Computed values

Calculations on HgAuTe2 [R-3m] (type: chalcopyrite) with the relaxation of a second structure type (r²SCAN) yield a (V_chalcopyrite − V_original)/V_original of 24.3 % and a DFT band gap change on transformation to the chalcopyrite structure of 0.00 eV.